According to r²SCAN, dysprosium nickel germanide (DyNi2Ge2) (space group I4/mmm) has a plasma frequency ω_p of 4.94 eV, a Fermi-surface rms average of v_F of 4.95 ×10⁵ m/s, a ρ_0λ product of 11.1 ×10⁻¹⁶ Ω m², a lowest free-carrier plasma energy of 4.44 eV, an ω_p,max of 5.80 eV and a product of bulk resistivity and mean free path (ρ_0λ) along the optimal axis of 9.04 ×10⁻¹⁶ Ω m².
According to r²SCAN + spin-orbit coupling, Ba2Ca2P2S (space group I4/mmm) has a valence-band spin splitting of 0.00 meV, a valence-band spin-splitting coefficient α of 0.00 eV Å, a spin splitting Δ_CB of 0.00 meV and a conduction-band spin-splitting coefficient α of 0.00 eV Å.
According to r²SCAN+U, BiCoTeO6 (space group P-31c) has a distance to the convex hull of 0.0 meV per atom, a mass per unit volume of 7.31 g cm⁻³ and a formation energy with SOC of -1.245 eV/atom.
According to r²SCAN+rVV10, Ba2NiP2 (space group C2/m) has a shear modulus of elasticity of 32.7 GPa, a Young's modulus of 82.4 GPa, a transverse contraction ratio of 0.26, a mass per unit volume of 5.27 g cm⁻³, a modulus of hydrostatic compression of 57.0 GPa and an A^U of 0.26.
According to r²SCAN, intermetallic Zr4WZn3 (space group P4/mmm) has an incompressibility of 121 GPa.
According to r²SCAN, HfZrIr2 (space group Cmcm) has a bare conduction-electron plasma energy E_p of 4.18 eV, a lowest unscreened intraband plasma energy over electric-field directions of 2.19 eV, a lowest volume plasmon energy E_p of 13.90 eV, a solar-weighted absorptance of an optically thick sample of 44 %, a luminous transmittance T_lum for a 10 nm thin film of 22 % and a hyperbolic bandwidth of 0.00 eV.
According to r²SCAN shifted to the HSE06 gap, PbVTeO6 (space group P-31c) has an ordinary refractive index at 589 nm of 2.22 and a refractive index at 589 nm for light polarized along c of 2.14.
According to r²SCAN, sodium neptunium palladium phosphide (NaNpPd2P2) (space group P-3m1) has a g(E_F) of 0.39 per eV per atom.
At the r²SCAN level, intermetallic Ag2Au3In (space group Cmmm) shows a calculated E_g^SOC of 0.00 eV.
At the r²SCAN level, intermetallic Y5Rh4In (space group P4/mmm) shows a mean Bader basin volume V_Bader of Y of 15.3 Å³, a mean Bader basin volume V_Bader of Rh of 25.9 Å³ and a mean Bader basin volume V_Bader of In of 32.9 Å³.
According to r²SCAN+U+rVV10 shifted to the HSE06 gap, cesium magnesium vanadium iodide (CsMgVI6) (space group C2) has an index of refraction for 589 nm light polarized perpendicular to the bc-plane of 1.78, a refractive index at 589 nm for light polarized along c of 2.08 and a b-axis refractive index at 589 nm of 2.36.
According to r²SCAN, molybdenum boron carbide (Mo2BC) (space group Cmcm) has an imaginary part of the dielectric constant due to interband transitions at 0.5 eV of 49, an imaginary part of the dielectric constant due to interband transitions at 0.75 eV of 37, an imaginary part of the dielectric constant due to interband transitions at 1 eV of 35, an imaginary part of the dielectric constant due to interband transitions at 1.25 eV of 37, an imaginary part of the dielectric constant due to interband transitions at 1.5 eV of 33 and an imaginary part of the dielectric constant due to interband transitions at 2 eV of 38.